First-principles data

Within LDA, Ag2CdGeTe2S2 (C2) (remark: doubtful: it includes the strain energy of another functional's geometry) is found to have a ΔH_mix relative to Ag2CdGeTe4 (I-4) and Ag2CdGeS4 (I-4) of 38.72 meV/atom.